Formula	Symmetry	Functional	Result
Y2GeSi	#11	DFT (r2SCAN)	unscreened plasma energy of the conduction electrons 3.76 eV; smallest eigenvalue of the unscreened plasma frequency tensor 1.92 eV; ħω of the lowest plasmon 15.05 eV; solar absorptance at zero transmittance 52 %; fraction of daylight transmitted by a 10-nm-thick film 33 %; hyperbolic bandwidth 0.45 eV
Ag2Mn3S6	C2/m	DFT (r2SCAN)	(ρλ)_max (worst transport axis) 102 ×10⁻¹⁶ Ω m²; transport spin polarization 100 %
La4RuAu	#15	DFT (r2SCAN)	elastic constant C46 2.0 GPa
RhPtCu2	#12	DFT (r2SCAN)	elastic constant C44 118 GPa; elastic constant C55 75.6 GPa; elastic constant C66 57.0 GPa; elastic constant C15 12.8 GPa; elastic constant C25 18.3 GPa; elastic constant C35 -37.5 GPa
Y2MgSi2	#127	DFT (r2SCAN)	elastic constant C11 141 GPa; elastic constant C12 43.8 GPa; elastic constant C13 53.5 GPa; elastic constant C33 146 GPa; elastic constant C44 84.9 GPa; elastic constant C66 75.7 GPa
KAuS	#63	DFT (r2SCAN)	E_g (r2SCAN, no SOC) 2.42 eV
ScHf6Zr	#38	DFT (r2SCAN)	volume 22.6 A^3/atom
C12H14CuF3O2	#2	r²SCAN+rVV10	per-atom electron population of the occupied O(2p) states 4.7; DOS-weighted average of E − E_VBM over occupied O 2p states -4.42 eV; per-atom electron population of the occupied F(2p) states 5.1; DOS-weighted average of E − E_VBM over occupied F 2p states -6.69 eV
Zr5TiPd4	#123	DFT (r2SCAN)	electronic DOS at the Fermi energy 0.86 per eV per atom
Sr2Au4GeSi3	#115	DFT (r2SCAN)	per-atom electron population of the occupied Au(5d) states 9.6; normalized first moment of the occupied Au 5d projected density of states about E_F -5.40 eV; per-atom electron population of the occupied Ge(4s) states 1.7; normalized first moment of the occupied Ge 4s projected density of states about E_F -8.42 eV; per-atom electron population of the occupied Ge(4p) states 3.0; normalized first moment of the occupied Ge 4p projected density of states about E_F -3.53 eV
Zr4SnSi	#124	DFT (r2SCAN)	volume 21.2 A^3/atom
Y3AsP2	#139	DFT (r2SCAN)	theoretical electronic band gap 0.00 eV
Fr3Cu3Sb2	R-3m	DFT (r2SCAN)	E_g (r2SCAN, no SOC) 1.44 eV
SnTaS2	#187	DFT (r2SCAN)	lightness (L*) 70; CIELAB a* 7; b* 5; metric chroma C*_ab 9
YCo3C	#221	DFT (r2SCAN)	net magnetic moment μ 0.73 μB per atom
iron dititanate	#15	r²SCAN+U	hole effective mass along b 3.0 m_e; hole effective mass along c 4.6 m_e
V2F7	#15	hybrid DFT (HSE06)	theoretical electronic band gap 3.02 eV
PdCrTaO6	#102	r²SCAN+U shifted to the HSE06 gap	refractive index at 589 nm (E ⊥ c) 2.90; refractive index at 589 nm for light polarized along c 3.04
NbPdAl	#63	DFT (r2SCAN)	(ρλ)_max (worst transport axis) 17.2 ×10⁻¹⁶ Ω m²
CaY2Al6	#191	DFT (r2SCAN)	electric field gradient V_zz at Al 2.16 ×10²¹ V/m²; EFG asymmetry parameter η at the Al site 0.06; Al quadrupolar coupling magnitude 7.67 MHz; max. NQR freq. (Al) 2.30 MHz
Rb3Tl2Br9	#164	r²SCAN+rVV10	hydrostatic pressure coefficient of the energy gap -91.9 meV/GPa; theoretical band gap volume deformation potential 1.77 eV; theoretical slope of the minimum direct gap vs. ln(V/V_0) 1.81 eV; bulk modulus 19.3 GPa
InRhI6	C2	r²SCAN+rVV10	minimum Rh–I interatomic distance 2.68 Å; minimum In–I interatomic distance 2.90 Å
cadmium hexacyanoosmate(II)	#162	DFT (r2SCAN)	average Bader volume per Cd atom 15.2 Å3; average Bader volume per Os atom 14.2 Å3; average Bader volume per C atom 11.1 Å3; average Bader volume per N atom 19.0 Å3
MgPd6Ag2	#136	DFT (r2SCAN)	per-atom electron population of the occupied Pd(4d) states 9.4; normalized first moment of the occupied Pd 4d projected density of states about E_F -2.24 eV; per-atom electron population of the occupied Ag(4d) states 9.8; normalized first moment of the occupied Ag 4d projected density of states about E_F -4.45 eV